DFT results

## PbGeP2 (I-42d)
HSE06 hybrid DFT results
theoretical direct gap Eg,dir: 0.518 eV